orthorhombic perovskite CaHfO3: calculated and measured properties

Thermal expansion at 300 K. Calculations give 8.2 10⁻⁶/K with r2SCAN, 7.9 10⁻⁶/K with r2SCAN, quasi-harmonic to first order, 7.3 10⁻⁶/K with a learned potential, quasi-harmonic to first order, on a structure that the potential relaxed and DFT didn't, 8.6 10⁻⁶/K with PBEsol, fully quasi-harmonic, 8.3 10⁻⁶/K with PBEsol, quasi-harmonic to first order, 8.1 10⁻⁶/K with first-order quasi-harmonic phonons in HSE06 (with r2SCAN's k-mesh correction) and 8.4 10⁻⁶/K with fully quasi-harmonic phonons in HSE06 (with r2SCAN's k-mesh correction). In the lab it is 7 10⁻⁶/K (283 to 1573 K) and 7.28 10⁻⁶/K (298 to 1273 K).

Formation energy. Calculations give -3.465 eV/atom with HSE06, -3.654 eV/atom with r2SCAN, -3.338 eV/atom with PBE, -3.429 eV/atom with PBEsol, -3.559 eV/atom with HSEsol, -3.832 eV/atom with LDA, -3.65 eV/atom with the RPA on formation and cohesion (on r2SCAN's orbitals), -3.484 eV/atom with PBE0, -3.499 eV/atom with SevenNet-l3i5+D3(BJ) (machine-learned potential), -3.711 eV/atom with r2SCAN+rVV10 and -3.672 eV/atom with r2SCANh. Experiment gives -433 kcal/mol, or -3.755 eV/atom (formation enthalpy, 298 K) and -425.1 kcal/mol, or -3.687 eV/atom (formation enthalpy, 298 K).